DFT results

GdNiO3 [Pnma], U: 5, valence: 3 / r2SCAN+U, with Gd³⁺ and U = 5 eV / position of the highest occupied 4f level (r2SCAN+U): -5.8 eV / r2SCAN+U energy of the lowest unoccupied 4f state: 5.9 eV